r2SCAN+rVV10 predicts that initially bare tetragonal SrTiO3(001), TiO2-ended, after adsorbing 5.0 HBr per nm² (1.21 nm² cell) (remark: a rebuilt layer, which a real surface needn't reach; from a provisional projection) has a mean ICOHP of the intact back bonds to Sr, Ti before the modification (surface O bonded to 1 H of the added atoms) of -2.95 eV and a mean ICOHP of the intact back bonds to Sr, Ti after the modification (surface O bonded to 1 H of the added atoms) of -1.73 eV.